DFT results

formula, symmetry, system, method, remark, result
monoclinic (P21/c) ZrO2 with Mg on 9.38% of the cation sites and compensating vacancies on 4.69% of the O sites, -, "stress-free, one quasi-random Zr29Mg3O61 cell", HSE06, not checked against measurements, shortest edge of the pseudocubic cell 5.156 Å; middle edge of the pseudocubic cell 5.170 Å; longest edge of the pseudocubic cell 5.302 Å
reactant complex (RC) for the abstraction TiBr₄(g) + SiCl₃(g) → TiBr₃(g) + SiBrCl₃(g), -, doublet spin state, PBE0-D3(BJ)//ωB97X-D3(BJ), not checked against measurements, enthalpy at 298 K relative to the separated reactants -30.2 kJ/mol
tetragonal (P42/nmc) Hf0.5Zr0.5O2 with Sc on 6.25% of the cation sites and W on 3.12% of the cation sites, -, "stress-free, one quasi-random Zr15Hf14Sc2WO64 cell", r2SCAN+rVV10, -, volume per cation site 33.24 Å³
titanium oxide Ti₃O, P3̄1c, -, r2SCAN+rVV10//rev-vdW-DF2, not checked against measurements, harmonic enthalpy of formation at 298 K (from solid Ti and O2 gas at 1 bar) -1.571 eV/atom
unmodified TiN (100) surface, -, "ordered monolayer of the phosphonic acid C12H11O3P (R-PO(OH)2 → RPO3H* + ½ H2, R = biphenyl-4-yl), 1-molecule cell, 3.74 molecules/nm²", rev-vdW-DF2, -, mean number of bonds to the surface 2 per molecule; mean bond length from the molecule's O to the surface's Ti 2.08 Å
"C-substituted InP (F-43m, 1.56% C occupancy on the P site, 3.1×10²⁰ cm⁻³)", -, "periodically repeated neutral impurity, at the pure host's r2SCAN+rVV10 lattice constants, SOC not included", LAK on r2SCAN geometries, the same calculation in HSE06 missed its lab check, rise of the absorption edge 0.137 eV; optical effective mass of the holes 0.550 m_e; unscreened plasma energy 0.877 eV
Li, Im-3m, "averaged over orientations, single crystal with fully diffuse surfaces", r2SCAN + a Boltzmann size-effect model, -, thin-film resistivity at 295 K (5 nm thick) 20.5 μΩ cm; thin-film resistivity at 295 K (10 nm thick) 15.5 μΩ cm; thin-film resistivity at 295 K (20 nm thick) 12.7 μΩ cm; thin-film resistivity at 295 K (50 nm thick) 11.0 μΩ cm
amorphous SiO₂ with a surface OH concentration of 4.1 × 10¹⁴ cm⁻², -, "etch step (*O)3SiF + Cl2(g) → (*O)2SiClF + *OCl (Cl2 breaking the Si-O back bond), fourfold-coordinated Si, initially 1.58 Å from F and 1.60/1.61/1.63 Å from its O neighbors, 1.63 Å bond dissociates, 1.45 nm² simulation cell", r2SCAN+rVV10, "not checked against measurements; one patch of a glass that a learned potential made; one site of one small amorphous model; the reference surface relaxed to a lower form; the surface is metastable, as it has a lower form", "adsorption energy before reaction (negative if bound) -0.44 eV; reaction energy (from the separated reactants to the product) 0.62 eV; reaction energy (from the separated reactants to the product, at the best site found) 0.09 eV"
polar orthorhombic (Pca21) Hf0.5Zr0.5O2 with S on 6.25% of the anion sites, -, "unstressed, one Hf₁₆Zr₁₆O₆₀S₄ special quasi-random structure, single-domain, long axis labelled 1, positive 3 along the polarization relative to the fluorite parent phase", LDA, not checked against measurements, elastic constant C11 401 GPa; elastic constant C22 364 GPa; elastic constant C33 314 GPa; elastic constant C23 132 GPa; elastic constant C13 129 GPa; elastic constant C12 175 GPa
clean mixed-dimer GaP(001)-(2×4) surface, -, "reaction PH3(g) → PH2* + H* (dissociative adsorption; PH2 goes to the Ga atom and H to the P atom) at the two atoms of one dimer (bare Ga and bare P), slab model with a 2.36 nm² lateral cell", r2SCAN+rVV10, -, zero-point correction to the activation barrier (from the adsorbed state) -0.11 eV; zero-point correction to the transition-state energy (relative to the separated reactants) -0.04 eV; zero-point correction to the adsorption energy before reaction 0.08 eV; zero-point correction to the reaction energy (from the separated reactants to the product) 0.04 eV
the reactant complex of the gas-phase reaction HfCp2Cl2 + Si(OH)(CH3)(OSiH3)2 → Hf(OSi(CH3)(OSiH3)2)Cp2Cl + HCl, -, singlet; second reactant: a molecular model of a silanol beside a methyl; surface modeled: a low-k organosilicate, r2SCAN-D4//ωB97X-D3(BJ), not checked against measurements, enthalpy at 298 K relative to the separated reactants -39.0 kJ/mol
amorphous Si₃N₄ surface with 4.3 NH₂ nm⁻² and 4.3 NH nm⁻², -, "reaction N-H* + Ru(EtCp)(dmpd) → N-Ru(dmpd)* + EtCpH (Ru(EtCp)(dmpd) = (2,4-dimethylpentadienyl)(ethylcyclopentadienyl)ruthenium), 1.16 nm² of surface per supercell", optB88-vdW//r2SCAN+rVV10, r2SCAN+rVV10 missed its lab check on barriers; crowded by its periodic images; its edge-sharing tetrahedra may be unusually reactive; one patch of a glass that a learned potential made; the slab has a lower form, activation barrier (from the adsorbed state) 1.95 eV; transition-state energy (relative to the separated reactants) 0.83 eV
gas-phase ion-pair formation e⁻ + AsHEt → AsH⁻ + C2H5⁺ + e⁻, -, -, r2SCAN-D4//ωB97X-D3(BJ), not checked against measurements, thermochemical threshold energy at 0 K 9.47 eV
N on O's site in amorphous In-Ga-Zn oxide (In:Ga:Zn = 3:1:1), -, "at an O site originally bonded to Ga at 1.85 Å, Ga at 1.95 Å, In at 2.16 Å", r2SCAN, "a learned potential made the glass; not checked against measurements, and a related check on crystals missed; a single hole may be bound too weakly; one site in one model", transition level below conduction band (+1/0) -0.05 eV; transition level above valence band (+1/0) 1.00 eV
cyclo[CH(CH3)CH2CH2CH2CH2] adsorbed on Sc/Si-terminated ScSi(010) (axes c < a < b), -, -, rev-vdW-DF2, -, shortest bond from adsorbate C to surface Sc 2.76 Å; shortest bond from adsorbate H to surface Sc 2.28 Å; longest C-C bond length within the adsorbate 1.56 Å
vacuum-separated HfO₂ (100) slab containing 4 cation planes and constructed from the nonpolar orthorhombic structure (space group Pbcn), -, "indices in the a, b, c = 4.9, 5.7, 5.2 Å setting, adsorbate-free", HSE06 on r2SCAN+rVV10 geometries, not checked against measurements; the k-mesh can miss a band edge, "electron affinity (from the bulk band edge, mean of both faces) 2.41 eV"
"layered hexagonal AlN doped with 4.17 cat% Er, held flat", -, "zero external stress, random alloy modelled by one Al₄₆Er₂N₄₈ SQS", r2SCAN, not checked against measurements, energy relative to the wurtzite phase 229.9 meV per formula unit
an extra Li atom in hydrogenated amorphous silicon carbonitride (SiCN:H) with 21% H, -, "charge +1, mean over cells", HSE06 on r2SCAN geometries, not checked against measurements; the glass is a bond-switching model; the guest binds to a flaw of the glass in some cells, barrier to migrate 10 Å from its lowest site 1.38 eV
"HfO₂:(Gd,Ta) in the polar Pca2₁ phase, on 3.12% and 3.12% of cation sites respectively", -, "unstressed, one Hf₃₀GdTaO₆₄ special quasi-random structure, single-domain, long axis labelled 1, positive 3 along the polarization relative to the fluorite parent phase", PBEsol, not checked against measurements, elastic constant C44 90 GPa; elastic constant C55 90 GPa; elastic constant C66 131 GPa
an extra Al atom in amorphous Ni55W45, -, "relaxed from the largest voids, mean over sites", PBEsol on r2SCAN geometries, the same calculation in r2SCAN missed its lab check; a learned potential made the glass; other atoms move most in some hops; single hops understate the barrier to diffusion, barrier of the easiest single hop 2.24 eV
third transition state in the aqueous cleavage of the Si-O bond of Si(OH)3-OGa(OH)2(H2O) (a cluster model of a silicate of Ga) by acid hydrolysis with H3O⁺, -, "3 further explicit waters, etchant at 1 mol/L, associative path; at this point: Si-O breaks", B3LYP-D4/C-PCM, -, Si-O distance (bond to the leaving group) 2.280 Å; magnitude of the imaginary frequency 158 cm-1
wurtzite AlN, P63mc, "interstitial C, charge +4, C3v symmetry, local vibrational mode: the highest of 2, 2-fold degenerate", HSE06 at r2SCAN's lattice, -, harmonic wavenumber 1292 cm-1
gaseous [InMe2(OAc)]2, -, -, PBE0-D3(BJ), -, In-C distance (centre to ligand) 2.131 Å; shortest In-O distance (centre to ligand) 2.162 Å; longest In-O distance (centre to ligand) 2.534 Å; intrinsic atomic orbital charge on the central In 1.09 e; Bader charge on the central In 1.49 e; distance between the two central atoms 3.984 Å
"splitting of surface-bound SiHF₂ into surface-bound SiF₂ and one hydrogen adatom on the nickel/silicon-terminated (010) face of NiSi (b the shortest axis, c the longest)", -, -, optB88-vdW//rev-vdW-DF2, not checked against measurements, reaction energy (each species adsorbed separately) -0.43 eV
substitutional N on the O site in amorphous In-Zn-O (In:Zn = 1:1), -, where the removed O had bonds to Zn (1.95 and 2.08 Å) and In (2.07 and 2.14 Å), r2SCAN, "a learned potential made the glass; not checked against measurements, and a related check on crystals missed; a single hole may be bound too weakly; one site in one model", effective correlation energy U 0.24 eV
CHNH(a) → HCN(a) + H(a) on Al₃Sc(111)-Al/Sc, -, -, rev-vdW-DF2, -, N-H distance in the transition state (breaking bond) 1.47 Å; magnitude of the transition state's imaginary frequency (rigid slab) 1176 cm-1; net Bader charge on the adsorbate in the transition state -2.06 e; zero-point correction to the forward barrier -0.20 eV
"C₂H₄* on TiSi₂(131) (C54 phase, Si/Ti termination, cell with a < b < c)", -, -, rev-vdW-DF2, -, shortest bond from adsorbate C to surface Si 1.94 Å; shortest bond from adsorbate C to surface Ti 2.57 Å; shortest bond from adsorbate H to surface Ti 2.09 Å; longest C-H bond length within the adsorbate 1.14 Å; C-C bond length within the adsorbate 1.52 Å
gaseous FeBr2⁻, -, anion of: iron dibromide, ωB97M-V//ωB97X-D3(BJ), -, ground-state spin multiplicity 4
splitting of Ir(CO)₃* into co-products Ir(CO)₂* and CO* on the (211) face of iridium, -, -, rev-vdW-DF2, this method puts whole depositions too far uphill, reaction energy (each species adsorbed separately) -0.67 eV
two-atom system of uncharged Be and Pb in free space, -, "state: lowest found, energy reference: free atoms", scalar-relativistic PBE0, not checked against measurements, interaction energy (0.15 Å apart) 9427.4 eV; interaction energy (0.2 Å apart) 5251.2 eV; interaction energy (0.25 Å apart) 3262.8 eV; interaction energy (0.3 Å apart) 2161.8 eV; interaction energy (0.35 Å apart) 1481.1 eV; interaction energy (0.4 Å apart) 1043.7 eV
Si dangling bond with two Si and one O back bonds near the interface of Si(001) with a HfO₂/SiO₂ stack, -, "0.6 Å into the Si from interface 1, the upper (001) face of Si against SiO2, total charge 0, reaction: Si• + H2O → Si-OH + H", HISS, "one path at one site in one model; the released atom ends up bonded, not free; an end point may not be fully relaxed; not checked against measurements", energy of the transition state relative to the neutral dangling bond alone and H2O in the gas 0.71 eV
the gas-phase reaction GaMe2(OEt) → GaMe(OEt) + Me, -, -, a collision-limit estimate on ωB97M-V//PBE0-D3(BJ), not checked against measurements, log10 of an upper bound on the high-pressure rate constant in s⁻¹ (200 °C) -16.2; log10 of an upper bound on the high-pressure rate constant in s⁻¹ (300 °C) -10.1; log10 of an upper bound on the high-pressure rate constant in s⁻¹ (400 °C) -5.9